{"compound": "bare α-Al2O3(0001)", "system": "surface Al atom (bonded to 3 O, and to C of the adsorbate; 0.4 Å above the adsorbate-free surface's top heavy atom) beside intact adsorbed GaMe3, coverage 0.73 per nm²", "method": "r²SCAN ΔSCF on r²SCAN+rVV10 geometries", "remark": "its lab check passed, but had no case like this; its calibration, in a metal, may not carry over; at best metastable, as a reacted form is lower", "binding energy Eb of the aluminum 2p3/2 level with respect to the vacuum level of the surface without adsorbates (calibrated to one measured line) [eV]": 78.67}